Simulation summary

According to r²SCAN-D4//ωB97X-D3(BJ), gaseous CHF2OCH3 (name: difluoromethyl methyl ether) (remark: this method's mean absolute error is over its lab check's limit) has an IE_v of 11.38 eV.

According to hybrid DFT (HSE06), an O vacancy in amorphous InGaZnO4 of low density (5.53 g/cm³) (168-atom sample no. 1, Fermi level at the conduction band minimum, against ½O2) (remark: a learned potential made the glass; not checked against measurements) has a formation energy of the most stable site plus percolation barrier for migration, charge +2 of 3.97 eV.

At the DFT (r2SCAN) level, TiN in Fm-3m (in uniaxial strain normal to (100), lateral lattice held) (remark: past the first instability in r2SCAN) shows a smallest Christoffel matrix eigenvalue ρv² over all directions at 9% tensile strain of 99.1 GPa and a smallest Christoffel matrix eigenvalue ρv² over all directions at 12% tensile strain of 44.2 GPa.

At the PBEsol + Boltzmann transport with a constant mean free path level, monoclinic Cs3Cu8Se6 in C2/m (r²SCAN geometry, b < c < a setting) (remark: not checked against measurements) shows a relative resistivity change in a transverse magnetic field (orbital effect, averaged over three axes, B times mean free path of 100 T nm) of 2.8 %, a relative resistivity change in a transverse magnetic field (orbital effect, averaged over three axes, B times mean free path of 1000 T nm) of 66 %, a longitudinal orbital magnetoresistance Δρ/ρ at Bℓ = 100 T nm, averaged over three axes of 2.4 % and a longitudinal orbital magnetoresistance Δρ/ρ at Bℓ = 1000 T nm, averaged over three axes of 49 %.

At the r²SCAN+rVV10 level, the reaction In* + TaCl5(g) → [1 Ta in In's place, with 2 Cl adsorbed]* + InCl3(g) at a top In atom (originally bonded to 5 O) on bare bixbyite In2O3(111) (1.78 nm² cell) (remark: not checked against measurements) shows a conversion energy ΔE_conv of -3.98 eV.

At the scalar-relativistic LDA level, a free pair of neutral fluorine and iodine atoms (state: lowest found, energy reference: free atoms) (remark: not checked against measurements) shows an interatomic potential energy U(r) at r = 0.2 Å of 8646.1 eV, an interatomic potential energy U(r) at r = 0.25 Å of 5321.3 eV, an interatomic potential energy U(r) at r = 0.3 Å of 3512.3 eV, an interatomic potential energy U(r) at r = 0.35 Å of 2445.1 eV, an interatomic potential energy U(r) at r = 0.4 Å of 1749.6 eV and an interatomic potential energy U(r) at r = 0.45 Å of 1265.4 eV.

According to PBEsol on HSE06 geometries, a Si dangling bond (backed by two N and one O) (charge +1; 1.4 Å into the amorphous Si4O5N2 from the interface; nearest its centre are Si at 0.0 Å, O at 1.6 Å and N at 1.7 Å) in a stack of Si4O5N2 on (001) silicon (remark: atoms' shifts narrowly missed their lab check; one small model of the interface) has a defect-induced O 1s XPS binding energy shift in the initial-state approximation for the one atom of the lower-valued of 2 types located 3.7 Å from the center of the defect of 0.45 eV, an initial-state O 1s core-electron binding energy shift (ΔCEBE) induced by the defect on one atom lying 3.7 Å from its centre, the higher in value of 2 classes at that radius of 0.73 eV and an initial-state shift in the 1s binding energy of one oxygen atom caused by the defect centered 3.8 Å away of 0.29 eV.

According to unimolecular rate theory on r²SCAN-D4//PBE0-D3(BJ), gaseous CH3CH(CH3)NCCH2 (10 Pa in 100 Pa of N2) (remark: the same calculation in ωB97M-V missed its lab check on main-group rates; faster routes may be missing) has a log10(k_max / s⁻¹) for total one-step unimolecular decomposition at 100 °C, with k_max an upper bound of -8.2, a log10(k_max / s⁻¹) for total one-step unimolecular decomposition at 200 °C, with k_max an upper bound of -2.6, a log10(k_max / s⁻¹) for total one-step unimolecular decomposition at 300 °C, with k_max an upper bound of 0.7, a log10(k_max / s⁻¹) for total one-step unimolecular decomposition at 400 °C, with k_max an upper bound of 2.7 and a T at which k_uni,max = 0.01 s⁻¹ (upper bound, all one-step unimolecular decomposition channels) of 215 °C.

At the PBEsol ΔSCF on HSE06 geometries level, a Ga atom (bonded to 4 O at 1.84 to 1.87 Å; 3.9 Å into the amorphous InGa3Zn2O8 from the interface) in a stack of amorphous HfO2/amorphous InGa3Zn2O8 heterostructure (remark: atoms' shifts narrowly missed their lab check; one small model of the interface) shows a gallium 2p binding energy minus its average over the interior of the amorphous InGa3Zn2O8 layer of -0.41 eV, an initial-state (IS) term of the Ga 2p core-level shift (CLS) with the mean line inside the amorphous InGa3Zn2O8 taken as zero of -0.41 eV and a Ga 2p final-state shift vs. the mean BE inside the a-InGa3Zn2O8 layer of 0.00 eV.

According to ωB97M-V//r²SCAN+rVV10 with a CCSD(T) cluster correction, the etch step (*Si)3SiF + H2O(g) + H2O(g) → (*Si)3Si(OH) + HF(g) + H2O(g) (H2O replacing F, with a second H2O as the proton's relay) on mono-F-terminated Si(111), one F per top-layer Si (surface area of 1.15 nm² per cell) (remark: r2SCAN+rVV10 missed its lab check on barriers) has an activation energy Ea, referenced to the adsorbed state of 0.34 eV, an energy of the transition state relative to the isolated reactants of -0.26 eV, an ETS − E_products(ads) of 0.28 eV and an overall barrier height with desorption, max(Ej − Ei) for state j after state i of 0.85 eV.

At the RPBE on r²SCAN+rVV10 geometries level, the short-circuited CoSi2/o-Hf0.5Zr0.5O2/CoSi2 heterostructure (polar Pca2_1 phase, Si-terminated electrodes, all layers (001)-oriented) (8 cation planes thick, ordered alloy, fluorite-type CoSi2 strained to fit the film, abrupt single-domain model, polarization counted from cubic fluorite, with 1 O removed for each outermost cation at its top interface, polarized away from the top interface) (remark: not checked against measurements; the electrode is strained by up to 5.1%) shows a through-thickness electric field in the film (positive along P, negative against it) of 0.0 MV/cm.

At the DFT (r2SCAN) level, ZrO2 (polar orthorhombic, Pca2_1) co-doped with Al on 3.12% and Ga on 3.12% of cation sites, with charge-compensating vacancies on 1.56% of the O sublattice (mechanically free, single Zr30AlGaO63 SQS, monodomain, long axis as 1, polarization as 3, sign of P taken from the fluorite reference) (remark: not checked against measurements) shows a d31 piezoelectric coefficient of -3.5 pm/V, a d32 piezoelectric coefficient of -4.1 pm/V, a d15 piezoelectric coefficient of -4.3 pm/V and a d24 piezoelectric coefficient of 16.6 pm/V.